DFT results

zinc blende InP in F-43m, No. 216, In_P defect, charge -1, spin 1/2, about Cs symmetry, nucleus: P with 4 In at 2.54 to 2.57 Å, 4.32 Å from the atom with the most spin / r2SCAN on HSE06 geometries (remark: the isotropic part lacks core polarization) / ³¹P Fermi contact hyperfine constant: 49.1 MHz / axial hyperfine parameter b of phosphorus-31 (with A∥ = a + 2b): 13.0 MHz
zinc-blende GaP in F-43m, Ga on P's site, charge +1, spin 3/2, about Td symmetry, nucleus: P with 4 Ga at 2.36 Å, 6.68 Å from the atom with the most spin, mean of 12 alike / r2SCAN on HSE06 geometries (remark: the ground state is unsure; the isotropic part lacks core polarization) / ³¹P Fermi contact hyperfine constant: -0.31 MHz / axial hyperfine parameter b of phosphorus-31 (with A∥ = a + 2b): 0.47 MHz